First-principles data

Within r2SCAN shifted to the HSE06 gap, open-framework elemental silicon (Si24) (space group Cmcm) is found to have a long-wavelength limit of the optical refractive index n∞ of 3.33, an ε∞ of 11.1, an optical constant n at 589 nm of 3.85, a Δn (long-wavelength limit) of 0.276, an optical birefringence at 589 nm of 0.390 and a direct-transition absorption onset at α = 1 × 10⁴ cm⁻¹ of 1.89 eV. As measured, Si (Fd-3m) has a refractive index of 3.42 (infrared). As measured, Si (cubic, Fd-3m) has an electronic permittivity of 11.7. SrNiIr (space group Imma) was studied in r²SCAN, where its elastic stiffness C11 equals 206 GPa, its elastic stiffness C12 equals 93.3 GPa, its elastic stiffness C13 equals 108 GPa, its elastic stiffness C22 equals 165 GPa, its elastic stiffness C23 equals 79.1 GPa and its elastic stiffness C33 equals 165 GPa. tetragonal Ca-La-Zn compound CaLa3Zn2 (space group P4/mmm) was studied in r²SCAN, where its minimum lanthanum–zinc bond distance d_min equals 3.19 angstrom and its shortest Ca–Ca bond length equals 3.83 angstrom. rhombohedral Mg-Zr-Rh compound Mg3ZrRh4 (space group R-3m) was studied in r²SCAN, where its (ρλ)_max (worst transport axis) equals 13.1 ×10⁻¹⁶ Ω m². Within r²SCAN, Fr2TlRhF6 (space group Fm-3m) is found to have an electron density-of-states effective mass of 11 m0, an effective DOS Nc (T = 300 K) of 9.2e+20 per cm³, a splitting between the lowest and second-lowest conduction bands of 0.00 eV and an energy separation between the two highest valence bands of 0.00 eV. orthorhombic francium gadolinium mercury sulfide FrGdHgS3 (space group Cmcm) was studied in r2SCAN+rVV10, where its average spin moment per Gd atom including induced moments equals 7 μB. tetragonal Ni-Ag-In compound Ni2AgIn2 (space group P4/mbm) was studied in r²SCAN, where its σ_abs/V for a small spherical nanoparticle in water at λ = 400–700 nm equals 15 μm²/μm³ and its σ_abs/V for a small spherical nanoparticle in water at λ = 700–1350 nm equals 6.9 μm²/μm³. Within r²SCAN, LaPdGa2 (space group Cmmm) is found to have a principal EFG component Vzz at the La site of 4.02 ×10²¹ V/m², a ηQ(La) of 0.16, an absolute value of the nuclear quadrupole coupling constant of lanthanum of 20.0 MHz, a max. NQR freq. (La) of 4.28 MHz, a principal EFG component Vzz at the Pd site of -5.76 ×10²¹ V/m² and a ηQ(Pd) of 0.15. Within r²SCAN, orthorhombic Ba-Cu-Ag compound Ba4CuAg3 (space group Pmm2) is found to have an ε′(633 nm) of -5.4 and an imaginary dielectric function ε2(633 nm) of 8.5. Within r²SCAN, CuFe2InSe4 (space group I-42m) is found to have an electron density-of-states effective mass of 0.68 m0, an effective DOS Nc (T = 300 K) of 1.4e+19 per cm³, a gap to the next-higher conduction band in the same spin channel of 0.55 eV, a hole effective mass of 1.4 m0, a m*_DOS,h of 3.6 m0 and an effective valence band density of states (300 K) of 1.7e+20 per cm³. Within r2SCAN+rVV10, orthorhombic Ca-La-Ni compound CaLaNi (space group Immm) is found to have a magnetic polarization J of 0.067 T and an electron spin polarisation at εF of 14 %. Within r²SCAN, orthorhombic lanthanum aluminum bromide La4Al5Br2 (space group Cmmm) is found to have a shear modulus of 35.1 GPa, a modulus of elasticity of 85.4 GPa, a Poisson ratio (ν) of 0.22, a mass density of 4.59 g/cm^3, a K of 49.6 GPa and an elastic anisotropy index Aᵁ of 0.63. Within r²SCAN, cubic Sc-Mg-Ni compound ScMgNi2 (space group Fm-3m) is found to have an ε′(633 nm) of -3.8 and an imaginary dielectric function ε2(633 nm) of 8.3. Sr3In2Sn9 (space group Immm) was studied in r²SCAN, where its σ_abs/V for a small spherical nanoparticle in water at λ = 400–700 nm equals 11 μm²/μm³ and its σ_abs/V for a small spherical nanoparticle in water at λ = 700–1350 nm equals 3.4 μm²/μm³. Ca3Rh (space group P63/m) was studied in r²SCAN, where its colour parameter L* equals 75, its colour parameter a* equals 1, its color parameter b* equals 1 and its chroma (C*ab) equals 1. orthorhombic SbN2H6F5 (space group Pnma) was studied in r2SCAN+rVV10, where its avg. Bader charge (Sb) equals 2.23 e, its avg. Bader charge (N) equals -0.83 e, its avg. Bader charge (H) equals 0.55 e and its avg. Bader charge (F) equals -0.78 e.